Simulation summary

Task: estimate the PET-OMat-S (machine-learned potential) result for AlBNP (P3m1, No. 156).
Answer: average volume per atom 11.6 Å3/atom